First-principles data

PBEsol on HSE06 geometries run on monoclinic HfO2 (P21/c), Lu_Hf-Al_Hf associate, charge -1, spin 1/2, about C1 symmetry, nucleus: O with 1 Al at 1.89 Å, 1 Hf at 2.14 Å and 1 Lu at 2.57 Å, with the most spin (remark: this charge is never the stable one) finished: ¹⁷O Fermi contact term = -35.6 MHz, ¹⁷O anisotropic HFCC A_aniso (A∥ = A_iso + 2A_aniso) = -73.1 MHz, ¹⁷O C_Q = -7.69 MHz, spin-up minus spin-down electron count in the atom's Voronoi cell = 0.481 electrons
HSE06 run on baddeleyite (ZrO2), Mn_Zr, charge +1, spin 2, about C1 symmetry, nucleus: O with 1 Mn at 1.89 Å and 3 Zr at 2.19 to 2.32 Å, 1.89 Å from the atom with the most spin finished: ¹⁷O Fermi contact term = 2.47 MHz, ¹⁷O anisotropic HFCC A_aniso (A∥ = A_iso + 2A_aniso) = 3.27 MHz, ¹⁷O C_Q = -4.80 MHz, EFG asymmetry (V_xx − V_yy)/V_zz = 0.18, spin-up minus spin-down electron count in the atom's Voronoi cell = -0.026 electrons, s-projected spin magnetization within the atom's PAW sphere = -0.002 electrons
DD-PBE0 on HSE06 geometries run on α-Al2O3 (R-3c), Y on Al's site next to interstitial O, charge +2, spin 1, about C1 symmetry, nucleus: O with 1 O at 1.38 Å, 1 Al at 1.81 Å and 1 Y at 2.37 Å, part of the defect, 3.97 Å from the atom with the most spin finished: ¹⁷O Fermi contact term = -67.2 MHz, ¹⁷O anisotropic HFCC A_aniso (A∥ = A_iso + 2A_aniso) = -24.8 MHz, ¹⁷O C_Q = -17.4 MHz, spin-up minus spin-down electron count in the atom's Voronoi cell = 0.273 electrons
r2SCAN on HSE06 geometries run on quartz-type GeO2, Y_Ge-Y_Ge associate, charge -1, spin 1/2, about C1 symmetry, nucleus: O with 2 Ge at 1.74 to 1.75 Å, 2.65 Å from the atom with the most spin (remark: this charge is never the stable one; in a test radical the isotropic part was over 25% off the all-electron value) finished: ¹⁷O Fermi contact term = -3.32 MHz, ¹⁷O anisotropic HFCC A_aniso (A∥ = A_iso + 2A_aniso) = -7.51 MHz
r2SCAN on HSE06 geometries run on HfZrO4 (Pc), La_Zr-Al_Zr associate, polar orthorhombic phase, Hf and Zr in alternate (001) planes, charge -1, spin 1/2, about C1 symmetry, nucleus: O with 1 O at 2.09 Å, 2 Hf at 2.14 to 2.21 Å and 1 Zr at 2.15 Å, with the most spin (remark: this charge is never the stable one; in a test radical the isotropic part was over 25% off the all-electron value) finished: ¹⁷O Fermi contact term = -105 MHz, ¹⁷O anisotropic HFCC A_aniso (A∥ = A_iso + 2A_aniso) = -78.0 MHz
HSE06 run on quartz (SiO2) (P3221), S_O-B_Si associate, charge +2, spin 1/2, about C1 symmetry, nucleus: O with 2 Si at 1.60 to 1.65 Å, 2.97 Å from the atom with the most spin finished: ¹⁷O Fermi contact term = -9.40 MHz, ¹⁷O anisotropic HFCC A_aniso (A∥ = A_iso + 2A_aniso) = -2.02 MHz, ¹⁷O C_Q = -5.65 MHz, EFG asymmetry (V_xx − V_yy)/V_zz = 0.30, spin-up minus spin-down electron count in the atom's Voronoi cell = 0.013 electrons, s-projected spin magnetization within the atom's PAW sphere = 0.001 electrons
PBEsol on HSE06 geometries run on hafnon (HfSiO4), Ti_Hf-P_Si associate, charge 0, spin 1/2, about C2v symmetry, nucleus: O with 1 Si at 1.62 Å, 1 Hf at 2.10 Å and 1 Ti at 2.14 Å, 2.14 Å from the atom with the most spin, mean of 2 alike finished: ¹⁷O Fermi contact term = 2.44 MHz, ¹⁷O anisotropic HFCC A_aniso (A∥ = A_iso + 2A_aniso) = -1.75 MHz, spin-up minus spin-down electron count in the atom's Voronoi cell = 0.010 electrons
HSE06 run on monoclinic Ga2O3, O_i-Hf_Ga associate, charge 0, spin 1/2, on the Ga site with 6 O at a mean 2.00 Å, about C1 symmetry, nucleus: O with 2 Ga at 1.86 to 1.92 Å, 1 Hf at 2.05 Å and 1 O at 2.05 Å, 2.05 Å from the atom with the most spin (remark: this charge is never the stable one) finished: ¹⁷O Fermi contact term = -52.3 MHz, ¹⁷O anisotropic HFCC A_aniso (A∥ = A_iso + 2A_aniso) = -46.4 MHz, ¹⁷O C_Q = -2.47 MHz, EFG asymmetry (V_xx − V_yy)/V_zz = 0.41, spin-up minus spin-down electron count in the atom's Voronoi cell = 0.256 electrons, s-projected spin magnetization within the atom's PAW sphere = 0.008 electrons
PBEsol on HSE06 geometries run on bixbyite Y2O3, O_i-Ge_Y associate, charge 0, spin 1/2, on the Y site with 6 O at a mean 2.28 Å, about C1 symmetry, nucleus: O with 1 Ge at 1.75 Å and 3 Y at 2.43 to 3.03 Å, 2.19 Å from the atom with the most spin (remark: this charge is never the stable one) finished: ¹⁷O Fermi contact term = -99.8 MHz, ¹⁷O anisotropic HFCC A_aniso (A∥ = A_iso + 2A_aniso) = -28.2 MHz, ¹⁷O C_Q = -6.44 MHz, spin-up minus spin-down electron count in the atom's Voronoi cell = 0.185 electrons
PBEsol on HSE06 geometries run on cassiterite (SnO2), Rh_Sn, charge 0, spin 1/2, about D2h symmetry, nucleus: O with 1 Rh at 2.01 Å and 2 Sn at 2.06 to 2.07 Å, 2.01 Å from the atom with the most spin, mean of 4 alike finished: ¹⁷O Fermi contact term = -1.66 MHz, ¹⁷O anisotropic HFCC A_aniso (A∥ = A_iso + 2A_aniso) = -6.60 MHz, ¹⁷O C_Q = 7.14 MHz, spin-up minus spin-down electron count in the atom's Voronoi cell = 0.038 electrons
DD-PBE0 on HSE06 geometries run on wurtzite ZnO (P63mc), Ag on Zn's site next to N on O's site, charge -1, spin 1/2, about C3v symmetry, nucleus: O with 3 Zn at 1.92 to 1.93 Å and 1 Ag at 2.25 Å, 3.59 Å from the atom with the most spin, mean of 3 alike finished: ¹⁷O Fermi contact term = -8.11 MHz, ¹⁷O anisotropic HFCC A_aniso (A∥ = A_iso + 2A_aniso) = -5.17 MHz, ¹⁷O C_Q = 1.56 MHz, spin-up minus spin-down electron count in the atom's Voronoi cell = 0.029 electrons